DFT results

With the study of a defect (r2SCAN+rVV10, against HSE06's band edges), we obtain for As on Se's site in Rb6HgSe4 (space group P63mc) a defect formation energy at mid-gap under the most favorable growth conditions of 1.26 eV.
With the study of a defect (r2SCAN, against HSE06's band edges), we obtain for the Cu interstitial (Cu_i) in beta-NaFeO2-type zinc germanium nitride a defect formation energy at mid-gap under the most favorable growth conditions of 3.81 eV and an E_f(Cu_i) at E_F = E_VBM + E_g/2 with μ_Cu at its elemental value of 3.43 eV.